{"compound": "La2Nb2O5Se2", "space_group": "I4/mmm", "method": "r²SCAN", "unscreened free-electron (Drude) plasma energy [eV]": 2.51, "minimum unscreened plasma energy over polarizations [eV]": 0.18, "lowest plasmon energy [eV]": 1.28, "width of the transparent region above the plasmon frequency [eV]": 1.73, "solar absorptance at zero transmittance [%]": 70, "T_vis of a 10 nm film [%]": 90}
{"compound": "tetragonal ZnLa5", "space_group": "P4/mmm", "method": "r²SCAN", "unscreened free-electron (Drude) plasma energy [eV]": 3.11, "minimum unscreened plasma energy over polarizations [eV]": 2.08, "lowest plasmon energy [eV]": 9.34, "Q_LSP (−ε′/ε″) at 633 nm": 0.38, "solar absorptance at zero transmittance [%]": 35, "T_vis of a 10 nm film [%]": 21}